DFT results

PET-MAD-S 1.6 (machine-learned potential) predicts that GaInN2 [Pmn21] has a volume of 13 Å³ per atom.